a collision-limit estimate on CCSD(T)//PBE0-D3(BJ) run on gas-phase reaction Cu(MeCp) → Cu + MeCp (remark: not checked against measurements; the program warned about an electronic state) finished: upper bound on log10(k∞/s⁻¹) at 200 °C = -10.4, upper bound on log10(k∞/s⁻¹) at 300 °C = -5.7, upper bound on log10(k∞/s⁻¹) at 400 °C = -2.3
a collision-limit estimate on r²SCAN-D4//PBE0-D3(BJ) run on the gas-phase reaction GaH2Me → GaHMe + H (remark: not checked against measurements) finished: upper bound on log10(k∞/s⁻¹) at 200 °C = -19.3, upper bound on log10(k∞/s⁻¹) at 300 °C = -13.0, upper bound on log10(k∞/s⁻¹) at 400 °C = -8.6
a collision-limit estimate on PBE0-D3(BJ) run on gas-phase reaction InMeCl2 → InMeCl + Cl (remark: not checked against measurements) finished: upper bound on log10(k∞/s⁻¹) at 200 °C = -25.0, upper bound on log10(k∞/s⁻¹) at 300 °C = -17.7, upper bound on log10(k∞/s⁻¹) at 400 °C = -12.5
a collision-limit estimate on ωB97M-V//PBE0-D3(BJ) run on gas-phase reaction [Sr(NEt2)2]2 → 2 Sr(NEt2)2 (remark: not checked against measurements) finished: upper bound on log10(k∞/s⁻¹) at 200 °C = -4.6, upper bound on log10(k∞/s⁻¹) at 300 °C = -0.1, upper bound on log10(k∞/s⁻¹) at 400 °C = 3.1